Formula & Space group & System & Method & Remark & Result & experiment \\
\hline
Hf4ZrC4N & R3m & neutral Hf-on-Zr antisite, 40-atom cell & HSE & - & average DOS within approximately ±0.4 eV of the Fermi level 0.115 states/eV per atom & - \\
orthorhombic Au$_3$Pd$_4$ (010) surface & Immm & t$_{film}$ = 3.9 Å & GGA-PBEsol & - & surface formation energy 1.7 J/m² & - \\
MgSn2 & C2/m & (001) surface, 8.6 Å film & r²SCAN & doubtful & vacuum work function 4.2 eV & - \\
alpha-quartz SiO$_2$ & - & substitutional palladium on the silicon site, site fraction 1/18 & HSE & - & calculated largest energy gap near the Fermi level 3.775 eV; calculated energy gap between occupied and unoccupied states 2.370 eV & undoped SiO2 (quartz, P3121): band gap = 9.0 eV (approximate) \\
HCrO2 & Cc & - & GGA-PBEsol & doubtful: it relaxed to a cell whose proportions differ from the given one's by over 8% & maximum atom-resolved spin moment 2.393 μ_B & - \\
CaZnAsCl & R-3m & sheet, 2 layers & r2SCAN+D3(BJ) & - & electron affinity χ 3.7 eV & - \\
Sb2SeTe2 & P2/m & sheet, 2 layers & HSE12 & - & ionization potential (IP) 5.3 eV & - \\
hexagonal CoIrTa & P6$_3$/mmc & - & N12 & - & average volume per atom 14 Å^3/atom & - \\
triclinic ZnHgCdSe$_3$ & P1 & neutral antisite cadmium on the mercury sublattice (site 1 of 2), cell size N$_{atoms}$ = 24 & GGA-PBEsol & - & average outward movement of the atoms coordinating the defect site -0.017 angstrom; displacement d$_{max}$ of the most displaced host atom 0.022 angstrom & - \\
hexagonal Ti$_6$CSb$_2$ & P-62m & neutral antimony vacancy defect, relative to the pure elements, supercell of 27 atoms & HSE & doubtful: it includes the strain energy of another functional's geometry & formation energy E$_f$ 3.7 eV & - \\
TiPdSi & P-62m & Ta substituting for Ti, 1 in 9 & HSE & - & average DOS within approximately ±0.4 eV of the Fermi level 0.346 states/eV per atom & - \\
tetragonal Al$_2$ZrSc$_9$ & P4/mmm & substitutional germanium on the aluminum site, site fraction 1/4 & GGA-PBEsol & - & substitution energy -0.7 eV & - \\
monoclinic Ta$_2$PtSe$_6$ & C2/m & 2D sheet, 2L & HSE06+D3(BJ) & doubtful & vacuum work function 5.1 eV & - \\
trigonal Na$_3$Ba$_3$SbBi$_2$ & P31m & substitutional lutetium on the barium site, site fraction 1/9 & HSE & doubtful: the moment doesn't fit the electron count, so bands are partly filled on this k-mesh & calculated largest energy gap near the Fermi level 0.883 eV; calculated energy gap between occupied and unoccupied states 0.000 eV; net magnetic moment of the simulation cell (spin only) 0.750 μ_B; maximum atom-resolved spin moment 0.129 μ_B & - \\
cubic Sn$_4$Cu$_4$PtNi$_3$Sc$_4$ & P-43m & - & r²SCAN & - & D$_{calc}$ 8.338 g/cm3; average nearest-neighbour interatomic distance 2.719 angstrom; a 6.341 angstrom; average distance between Pt and its 8 nearest neighbours 2.791 angstrom; average distance between Ni and its 8 nearest neighbours 2.731 angstrom & - \\
Cd4HgTe5 & Cm & - & PET-OMat-S (machine-learned potential) & - & polycrystalline shear modulus in the Voigt-Reuss-Hill approximation 12.59 GPa; isotropic Young's modulus in the Voigt–Reuss–Hill (VRH) scheme 33.59 GPa; Poisson's ratio (Voigt–Reuss–Hill average) 0.334; longitudinal wave speed c$_L$ in a polycrystal 2.937 km/s; transverse acoustic velocity v$_T$ in polycrystalline form 1.465 km/s; θ$_D$ from elastic constants 147.6 K & - \\